r2SCAN run on hexagonal NbSi2 (niobium disilicide) (P6_222), diffusion of interstitial Ge finished: magnetic moment of Ge (at the transition state) = 0 μB, relaxation volume (at the transition state) = 19.5 Å³, shortest Ge-Si distance (at the transition state) = 2.31 Å, shortest Ge-Nb distance (at the transition state) = 2.52 Å